Computed values

compound & symmetry & case & functional & work function φ [eV] \\
\hline
Tb$_2$BiO$_2$(101) surface & I4/mmm, No. 139 & 7.4 Å thick & DFT-PBEsol & 2.67 \\